Computed values

When CdHgSSe [#156] is calculated with Stillinger-Weber (force field), the highest Gamma-point phonon wavenumber of the calculated cell is 344.3 1/cm.